With HSE06, we obtain for NbMo (Imma, no. 74) (remark: without LO-TO splitting) a top zone-centre optical mode of 259 1/cm. Calculations on Si2STeSe2 (Cm, no. 8) with PET-MAD-S 1.6+D3(BJ) (machine-learned potential) (remark: without LO-TO splitting) yield a top zone-centre optical mode of 542 1/cm. Calculations on GeSi5C6 (P-4m2) with r2SCAN (remark: without LO-TO splitting) yield a top zone-centre optical mode of 944 1/cm. With PET-OMat-S (machine-learned potential), we obtain for Mg2CdHgZn2Te6 (P2, no. 3) (+2.4% equibiaxial strain in (001)) (remark: without LO-TO splitting) a top zone-centre optical mode of 240 1/cm.